Computed values

* Cs3RhF6 (C2/m), -2% uniaxial strain along [010]: PBEsol calculated direct band gap 2.061 eV
* Zr2PdS6 (P-1): r²SCAN+D3(BJ) (remark: doubtful) m_e* 0.44 m0